Computed values

Q: What does HSE06 (partly with r2SCAN force constants) + T-matrix and Boltzmann transport give for a Be dopant on an Al site in sapphire (alumina) (1E20 defects/cm3 of charge -1, Be relaxes away from the ideal site, phonon scattering by carriers not included) (remark: the same calculation in r2SCAN missed its lab check on dopants that give free carriers; the defect's scattering is probably a little low)?
A: The mean phonon-defect scattering rate (2 THz) is 0.25 ns⁻¹, the mean phonon-defect scattering rate (3 THz) is 1.3 ns⁻¹, the mean phonon-defect scattering rate (4 THz) is 4.5 ns⁻¹, the mean phonon-defect scattering rate (6 THz) is 55 ns⁻¹, the mean phonon-defect scattering rate (8 THz) is 64 ns⁻¹ and the mean phonon-defect scattering rate (12 THz) is 93 ns⁻¹.

Task: estimate the PBEsol (partly with r2SCAN force constants) + T-matrix and Boltzmann transport result for Sr on C's site in 3C-SiC [F-43m] (charge +4, no free-carrier scattering, 1e20 defects/cm³) (remark: the same calculation in r2SCAN missed its lab check on dopants that give free carriers; the defect's scattering is probably a little low; from a small supercell, whose images affect the defect strongly; rough, as an atom is too loosely held to be harmonic).
Answer: mean phonon-defect scattering rate (2 THz) 1.6 ns⁻¹, mean phonon-defect scattering rate (3 THz) 4.7 ns⁻¹, mean phonon-defect scattering rate (4 THz) 13 ns⁻¹, mean phonon-defect scattering rate (6 THz) 60 ns⁻¹, mean phonon-defect scattering rate (8 THz) 200 ns⁻¹ and mean phonon-defect scattering rate (12 THz) 190 ns⁻¹

Task: estimate the HSE06 (partly with r2SCAN force constants) + T-matrix and Boltzmann transport result for an Au dopant on a Si site in zinc-blende Ge₀.₅Si₀.₅ (ordered approximant, net defect charge -1 e, 1×10²⁶ defects/m³, e-ph scattering omitted) (remark: the same calculation in r2SCAN missed its lab check on dopants that give free carriers; rough, as its electronic state depends on the k-points; the real, disordered material conducts heat much less well; the force constants are rough).
Answer: mean phonon-defect scattering rate (0.5 THz) 0.20 ns⁻¹, mean phonon-defect scattering rate (1 THz) 6.3 ns⁻¹, mean phonon-defect scattering rate (1.5 THz) 360 ns⁻¹, mean phonon-defect scattering rate (2 THz) 200 ns⁻¹, mean phonon-defect scattering rate (3 THz) 110 ns⁻¹ and mean phonon-defect scattering rate (4 THz) 95 ns⁻¹

Q: What does HSE06 (partly with r2SCAN force constants) + T-matrix and Boltzmann transport give for H in an interstitial position in alpha-gallium nitride (defect charge +1, concentration 1e20 cm⁻³, carrier-phonon scattering not included) (remark: the same calculation in r2SCAN missed its lab check on dopants that give free carriers; the defect's scattering is probably a little low; rough, as an atom is too loosely held to be harmonic)?
A: The mean phonon-defect scattering rate (1 THz) is 0.65 ns⁻¹, the mean phonon-defect scattering rate (1.5 THz) is 5.0 ns⁻¹, the mean phonon-defect scattering rate (2 THz) is 33 ns⁻¹, the mean phonon-defect scattering rate (3 THz) is 170 ns⁻¹, the mean phonon-defect scattering rate (4 THz) is 72 ns⁻¹ and the mean phonon-defect scattering rate (6 THz) is 58 ns⁻¹.

Task: estimate the PBEsol (partly with r2SCAN force constants) + T-matrix and Boltzmann transport result for a Sc dopant on a Ga site in indium gallium zinc oxide [R3m] (modeled as ordered, uncharged defects at 1E20/cm³) (remark: the same calculation in r2SCAN missed its lab check; the real, disordered material conducts heat much less well).
Answer: mean phonon-defect scattering rate (0.5 THz) 0.0020 ns⁻¹, mean phonon-defect scattering rate (1 THz) 0.031 ns⁻¹, mean phonon-defect scattering rate (1.5 THz) 0.16 ns⁻¹, mean phonon-defect scattering rate (2 THz) 0.60 ns⁻¹, mean phonon-defect scattering rate (3 THz) 6.5 ns⁻¹ and mean phonon-defect scattering rate (4 THz) 8.4 ns⁻¹

Task: estimate the PBEsol (partly with r2SCAN force constants) + T-matrix and Boltzmann transport result for Bi on a lattice site in cubic diamond (carbon) (defect charge +1, concentration 1e20 cm⁻³, carrier-phonon scattering not included) (remark: the same calculation in r2SCAN missed its lab check on dopants that give free carriers; from a small supercell, whose images affect the defect strongly).
Answer: mean phonon-defect scattering rate (4 THz) 130 ns⁻¹, mean phonon-defect scattering rate (6 THz) 250 ns⁻¹, mean phonon-defect scattering rate (8 THz) 73 ns⁻¹, mean phonon-defect scattering rate (12 THz) 62 ns⁻¹, mean phonon-defect scattering rate (16 THz) 110 ns⁻¹ and mean phonon-defect scattering rate (24 THz) 110 ns⁻¹

Q: What does HSE06 (partly with r2SCAN force constants) + T-matrix and Boltzmann transport give for a P dopant on a B site in cubic boron arsenide (defect charge +2, concentration 1e20 cm⁻³, carrier-phonon scattering not included) (remark: the same calculation in r2SCAN missed its lab check on dopants that give free carriers; from a small supercell, whose images affect the defect strongly)?
A: The mean phonon-defect scattering rate (1.5 THz) is 0.059 ns⁻¹, the mean phonon-defect scattering rate (2 THz) is 0.22 ns⁻¹, the mean phonon-defect scattering rate (3 THz) is 1.9 ns⁻¹, the mean phonon-defect scattering rate (4 THz) is 24 ns⁻¹, the mean phonon-defect scattering rate (6 THz) is 40 ns⁻¹ and the mean phonon-defect scattering rate (8 THz) is 14 ns⁻¹.

Q: What does r2SCAN + T-matrix and Boltzmann transport give for a Ti dopant on a Ga site in zinc-blende gallium phosphide (defect charge +1, concentration 1e20 cm⁻³, carrier-phonon scattering not included) (remark: this method missed its lab check on dopants that give free carriers; the defect's scattering is probably a little low)?
A: The mean phonon-defect scattering rate (0.5 THz) is 0.021 ns⁻¹, the mean phonon-defect scattering rate (1 THz) is 0.37 ns⁻¹, the mean phonon-defect scattering rate (1.5 THz) is 2.4 ns⁻¹, the mean phonon-defect scattering rate (2 THz) is 10 ns⁻¹ and the mean phonon-defect scattering rate (3 THz) is 42 ns⁻¹.

Q: What does r2SCAN + T-matrix and Boltzmann transport give for Cu on a lattice site in diamond cubic silicon (defect charge -1, concentration 1e20 cm⁻³, carrier-phonon scattering not included) (remark: this method missed its lab check on dopants that give free carriers; rough, as its electronic state depends on the k-points; sensitive to a small gap between the defect's levels)?
A: The mean phonon-defect scattering rate (1 THz) is 1.4 ns⁻¹, the mean phonon-defect scattering rate (1.5 THz) is 12 ns⁻¹, the mean phonon-defect scattering rate (2 THz) is 110 ns⁻¹, the mean phonon-defect scattering rate (3 THz) is 280 ns⁻¹, the mean phonon-defect scattering rate (4 THz) is 160 ns⁻¹ and the mean phonon-defect scattering rate (6 THz) is 110 ns⁻¹.

Task: estimate the HSE06 (partly with r2SCAN force constants) + T-matrix and Boltzmann transport result for Na on Zn's site in wurtzite ZnO [P63mc] (charge -1, no free-carrier scattering, 1e20 defects/cm³) (remark: the same calculation in r2SCAN missed its lab check on dopants that give free carriers; the defect's scattering is probably a little low; the longest shear waves are probably too slow).
Answer: mean phonon-defect scattering rate (0.5 THz) 0.029 ns⁻¹ and mean phonon-defect scattering rate (1 THz) 0.36 ns⁻¹

Task: estimate the HSE06 (partly with r2SCAN force constants) + T-matrix and Boltzmann transport result for a Li dopant on a Si site in β-silicon nitride [P6₃/m] (defect charge -3, concentration 1e20 cm⁻³, carrier-phonon scattering not included) (remark: the same calculation in r2SCAN missed its lab check on dopants that give free carriers; the defect's scattering is probably a little low; this method makes the pure crystal's conductivity far too high).
Answer: mean phonon-defect scattering rate (2 THz) 0.79 ns⁻¹, mean phonon-defect scattering rate (3 THz) 9.2 ns⁻¹, mean phonon-defect scattering rate (4 THz) 12 ns⁻¹, mean phonon-defect scattering rate (6 THz) 120 ns⁻¹, mean phonon-defect scattering rate (8 THz) 170 ns⁻¹ and mean phonon-defect scattering rate (12 THz) 140 ns⁻¹

Q: What does PBEsol (partly with r2SCAN force constants) + T-matrix and Boltzmann transport give for a Mg dopant on a Ga site in beta-gallium oxide (q = -1 defects on Ga(oct) sites at 1E20/cm³, excl. free-carrier scattering) (remark: the same calculation in r2SCAN missed its lab check on dopants that give free carriers; the defect's scattering is probably a little low)?
A: The mean phonon-defect scattering rate (1.5 THz) is 0.32 ns⁻¹, the mean phonon-defect scattering rate (2 THz) is 1.2 ns⁻¹, the mean phonon-defect scattering rate (3 THz) is 5.0 ns⁻¹, the mean phonon-defect scattering rate (4 THz) is 20 ns⁻¹ and the mean phonon-defect scattering rate (6 THz) is 60 ns⁻¹.

Task: estimate the r2SCAN + T-matrix and Boltzmann transport result for O in an interstitial position in wurtzite aluminum nitride [P6₃mc] (N_defect = 1E+20 cm-3, zero defect charge) (remark: this method missed its lab check).
Answer: mean phonon-defect scattering rate (2 THz) 0.43 ns⁻¹, mean phonon-defect scattering rate (3 THz) 2.6 ns⁻¹, mean phonon-defect scattering rate (4 THz) 14 ns⁻¹, mean phonon-defect scattering rate (6 THz) 120 ns⁻¹, mean phonon-defect scattering rate (8 THz) 93 ns⁻¹ and mean phonon-defect scattering rate (12 THz) 55 ns⁻¹

Q: What does HSE06 (partly with r2SCAN force constants) + T-matrix and Boltzmann transport give for a H dopant on an As site in zinc-blende aluminum arsenide [F4̄3m] (1E20 defects/cm3 of charge +2, H relaxes away from the ideal site, phonon scattering by carriers not included) (remark: the same calculation in r2SCAN missed its lab check on dopants that give free carriers; the defect's scattering is probably a little low)?
A: The mean phonon-defect scattering rate (0.5 THz) is 0.11 ns⁻¹, the mean phonon-defect scattering rate (1 THz) is 1.9 ns⁻¹, the mean phonon-defect scattering rate (1.5 THz) is 12 ns⁻¹, the mean phonon-defect scattering rate (2 THz) is 66 ns⁻¹, the mean phonon-defect scattering rate (3 THz) is 110 ns⁻¹ and the mean phonon-defect scattering rate (4 THz) is 110 ns⁻¹.

Q: What does PBEsol (partly with r2SCAN force constants) + T-matrix and Boltzmann transport give for a W dopant on a B site in zinc-blende boron nitride (1 × 10^20 defects per cm^3, each with charge +1 and 2 unpaired electrons, no phonon scattering by free carriers) (remark: the same calculation in r2SCAN missed its lab check on dopants that give free carriers; the defect's scattering is probably a little low; leaves out scattering by the defect's spin or reorientation; from a small supercell, whose images affect the defect strongly)?
A: The mean phonon-defect scattering rate (3 THz) is 750 ns⁻¹, the mean phonon-defect scattering rate (4 THz) is 99 ns⁻¹, the mean phonon-defect scattering rate (6 THz) is 32 ns⁻¹, the mean phonon-defect scattering rate (8 THz) is 40 ns⁻¹, the mean phonon-defect scattering rate (12 THz) is 89 ns⁻¹ and the mean phonon-defect scattering rate (16 THz) is 120 ns⁻¹.

Q: What does r2SCAN + T-matrix and Boltzmann transport give for an Y dopant on a Ga site in zinc-blende gallium arsenide (N_defect = 1E+20 cm-3, zero defect charge) (remark: this method missed its lab check)?
A: The mean phonon-defect scattering rate (0.5 THz) is 0.16 ns⁻¹, the mean phonon-defect scattering rate (1 THz) is 4.9 ns⁻¹, the mean phonon-defect scattering rate (1.5 THz) is 210 ns⁻¹, the mean phonon-defect scattering rate (2 THz) is 100 ns⁻¹, the mean phonon-defect scattering rate (3 THz) is 49 ns⁻¹ and the mean phonon-defect scattering rate (4 THz) is 4.3 ns⁻¹.

Q: What does PBEsol (partly with r2SCAN force constants) + T-matrix and Boltzmann transport give for Li in an interstitial position in zinc-blende indium phosphide [F4̄3m] (defect charge +1, concentration 1e20 cm⁻³, carrier-phonon scattering not included) (remark: the same calculation in r2SCAN missed its lab check on dopants that give free carriers; the defect's scattering is probably a little low)?
A: The mean phonon-defect scattering rate (0.5 THz) is 0.014 ns⁻¹, the mean phonon-defect scattering rate (1 THz) is 0.44 ns⁻¹, the mean phonon-defect scattering rate (1.5 THz) is 7.3 ns⁻¹, the mean phonon-defect scattering rate (2 THz) is 46 ns⁻¹ and the mean phonon-defect scattering rate (3 THz) is 11 ns⁻¹.

Task: estimate the PBEsol (partly with r2SCAN force constants) + T-matrix and Boltzmann transport result for a Ga dopant on an Al site in zinc-blende aluminum phosphide (N_defect = 1E+20 cm-3, zero defect charge) (remark: the same calculation in r2SCAN missed its lab check).
Answer: mean phonon-defect scattering rate (1 THz) 0.12 ns⁻¹, mean phonon-defect scattering rate (1.5 THz) 0.84 ns⁻¹, mean phonon-defect scattering rate (2 THz) 4.5 ns⁻¹, mean phonon-defect scattering rate (3 THz) 86 ns⁻¹, mean phonon-defect scattering rate (4 THz) 46 ns⁻¹ and mean phonon-defect scattering rate (6 THz) 27 ns⁻¹

Q: What does HSE06 (partly with r2SCAN force constants) + T-matrix and Boltzmann transport give for a Mg dopant on an In site in cubic indium arsenide [F4̄3m] (defect charge -1, concentration 1e20 cm⁻³, carrier-phonon scattering not included) (remark: the same calculation in r2SCAN missed its lab check on dopants that give free carriers; the defect's scattering is probably a little low; the change in the bonds probably reaches beyond the atoms calculated)?
A: The mean phonon-defect scattering rate (0.5 THz) is 0.057 ns⁻¹, the mean phonon-defect scattering rate (1 THz) is 1.3 ns⁻¹, the mean phonon-defect scattering rate (1.5 THz) is 14 ns⁻¹ and the mean phonon-defect scattering rate (2 THz) is 46 ns⁻¹.

Q: What does r2SCAN + T-matrix and Boltzmann transport give for an Al dopant on an In site in bixbyite indium oxide [Ia3̄] (In position of site symmetry S₆, defect charge +2, defect density 1E20/cm³, electron-phonon scattering not included) (remark: this method missed its lab check on dopants that give free carriers; the defect's scattering is probably a little low)?
A: The mean phonon-defect scattering rate (0.5 THz) is 0.15 ns⁻¹, the mean phonon-defect scattering rate (1 THz) is 2.9 ns⁻¹, the mean phonon-defect scattering rate (1.5 THz) is 23 ns⁻¹, the mean phonon-defect scattering rate (2 THz) is 80 ns⁻¹, the mean phonon-defect scattering rate (3 THz) is 110 ns⁻¹ and the mean phonon-defect scattering rate (4 THz) is 120 ns⁻¹.